r²SCAN run on Ba8AgTa7O16N8 [P4mm] (remark: the magnetic order is undecided) finished: highest magnetic moment on any atom = 0.76 μB, saturation magnetization = 0.00 T, absolute DOS spin polarization at EF = 0.00 %, energy gain of the FM state over the most stable alternative spin configuration = -3 meV per magnetic atom
r²SCAN run on (11-1) Sc4V23Ge24Sb surface [C2] finished: surface energy per unit area = 1.66 J/m²
r²SCAN run on GaSiO3 [P-31m] finished: hole polaron level depth (ε_pol − E_VBM) = 1.87 eV, hole self-trapping energy = 0.51 eV, depth of the small hole polaron state localised on oxygen = 0.00 eV
r2SCAN+U ΔSCF run on LiYSiO4 [P2_1/c] finished: Stokes shift of the Ce³⁺ emission = 0.54 eV
r²SCAN run on (100) PtSO4 surface [C2/c] finished: surface energy per unit area = 0.49 J/m²
r²SCAN run on Y2Fe2B2C [C2/m] finished: magnetic moment per atom = 0.00 μB/atom
r²SCAN run on (011) Sc6Ni2Ge surface [Immm], non-spin-polarized finished: surface energy per unit area = 1.43 J/m²
r²SCAN run on Ba12CoRu3O28 [P1] finished: magnetic moment per atom = 0.11 μB/atom